Computed values

rock-salt BaSe (Fm-3m) by PBE+D3 → highest phonon at Γ with LO-TO splitting 170 cm⁻¹, LO phonon at Γ 170 cm⁻¹; vs observed: zone-centre LO phonon = 156 cm⁻¹
hexagonal CdSe by r²SCAN0 → highest phonon at Γ with LO-TO splitting 211 cm⁻¹; vs observed: zone-centre LO phonon = 209 cm⁻¹